Crystal & Symmetry & System & experiment & Functional & Calculated minimum direct energy gap [eV] \\
\hline
orthorhombic Ba$_4$MgZr$_5$O$_{15}$ & Cmmm, orthorhombic & - & - & DFT-PBE & 3.008 \\
monoclinic Rb$_2$N$_2$O$_3$Se$_2$S & Pm, monoclinic & ε$_{biax}$ = -0.8% in the (001) plane & - & DFT-PBEsol & 1.171 \\
zinc-blende GaAs & F-43m & - & band gap 1.4 eV (300 K) & DFT-r2SCAN & 0.960 \\
CdI2-type tin(IV) selenide & - & - & smallest direct gap 1.62 eV (CdI2 type (C6), direct transition, optical absorption) & PBE+D3(BJ) & 0.833 \\
8H-SiC & P63mc & started as P63mc (form 1) & SiC (3C, F-43m): smallest direct gap 6.0 eV (298 K) & HSE06@PBE & 3.890 \\
TiZr2O6 & P-3m1 & on the lattice of HfZr2O6 & - & DFT-HSE06 & 3.505 \\
tetragonal K$_2$Na$_2$OI$_2$ & I4/mmm, tetragonal & - & - & r2SCAN+rVV10 & 1.943 \\
tetragonal ScAlN$_2$ & P4/mmm, tetragonal & +2.4% (100) biaxial strain, out-of-plane dimension fixed & - & DFT-HSE06 & 1.811 \\